Computed values

P6₃/mmc WSe₂ (0001) on I4̄2m Cu₂ZnSiTe₄ (110) was studied in r²SCAN+rVV10, where its W_sep equals 0.22 J/m², its minimum distance across the interface d_min equals 2.48 angstrom and its interface dipole barrier equals -0.57 eV. Sb on InGaAs2(001) was studied in r²SCAN with HSE06 band edges (remark: this method failed a lab check: a barrier's change between two contacts on one III–V crystal; this method failed a lab check: a barrier's change between two nitrides or other such compounds on Si or Ge), where its φ_Bn equals -0.22 eV and its φ_Bp equals 0.74 eV. Within r²SCAN+rVV10 with HSE06 band edges, Fm3̄m Co₂FeAl (110) on Pnma SrTa₂O₆ (100) (remark: this method failed a lab check: a barrier's change between two metals on one substrate) is found to have a φ_Bn of 0.24 eV and a φ_Bp of 4.56 eV. Within r²SCAN+rVV10, Pb (001) on a HfC (001) substrate is found to have a W_sep of 0.93 J/m², a work of adhesion W_ad (at most 2γ_metal) of 0.93 J/m², a Young's contact angle of 6 ° and an interfacial distance of 2.76 angstrom. Pbca HfO₂ (010) on Fm3̄m Cu (100) was studied in r²SCAN+rVV10 (remark: an idealized interface; this method failed its lab check), where its inverse interface capacitance (electronic and ionic response) equals -0.7 m²/F and its relaxed-ion equivalent oxide thickness change ΔEOT equals -0.2 angstrom. Within r²SCAN+rVV10, Fm-3m NbN(100) on Pm-3m ScAl3(100) is found to have a W_sep of 1.77 J/m², a minimum distance across the interface d_min of 2.21 angstrom and a contact potential difference Φ(NbN) − Φ(ScAl₃) of -0.55 eV. Within r2SCAN, the HfSi₂/F-terminated diamond (100) contact is found to have an interface energy of -2.77 J/m². Sn (100) on a LiTaO₃ (101̄0) substrate was studied in r²SCAN+rVV10, where its interfacial distance equals 2.09 angstrom. Pm3̄m YPd₃ (110) on P4̄m2 InGaP₂ (100) [zincblende (110)] was studied in r²SCAN+rVV10 (remark: this method failed a lab check: work of separation), where its W_sep equals 2.55 J/m². Within r²SCAN+rVV10 with HSE06 band edges, Ag(001) on Ga2O3(01−12) (corundum structure) is found to have a φ_Bn of 1.15 eV. Ta (110) on a Ca-terminated CaSnO₃ (010) substrate was studied in r²SCAN+rVV10 (remark: this method failed its lab check), where its W_sep equals 1.63 J/m², its work of adhesion W_ad (at most 2γ_metal) equals 1.63 J/m² and its Young's contact angle equals 115 °. P3₁12 V₆C₅ (0001) on Pnma ScAlO₃ (110) was studied in r²SCAN+rVV10 with HSE06 band edges (remark: this method failed a lab check: a barrier's change between two metals on one substrate), where its φ_Bn equals 2.96 eV and its φ_Bp equals 3.58 eV. the F4̄3m CuI (110)/F4̄3m InP (110) interface was studied in HSE06 (remark: not checked against measurements), where its valence band offset (CuI relative to InP) equals 0.28 eV and its conduction band offset (CuI relative to InP) equals 1.44 eV. Pd (001) on a quartz-structured GeO₂ (0001) substrate was studied in r²SCAN+rVV10, where its interfacial distance equals 2.66 angstrom. the Nb₃Ga/GaAs (110) contact was studied in r2SCAN, where its interface energy equals 0.46 J/m². Within HSE06 with spin–orbit coupling, the InAsP (P fraction 0.1875)–AlAsSb (Sb fraction 0.9375) heterointerface, pseudomorphic on GaSb(001) is found to have a conduction band offset (AlAs₀.₀₆₂₅Sb₀.₉₃₇₅ relative to InAs₀.₈₁₂₅P₀.₁₈₇₅) of 1.313 eV, a valence band offset (InAs₀.₈₁₂₅P₀.₁₈₇₅ relative to AlAs₀.₀₆₂₅Sb₀.₉₃₇₅) of -0.205 eV, a theoretical band gap E_g of InAs₀.₈₁₂₅P₀.₁₈₇₅ of 0.393 eV and a theoretical band gap E_g of AlAs₀.₀₆₂₅Sb₀.₉₃₇₅ of 1.502 eV.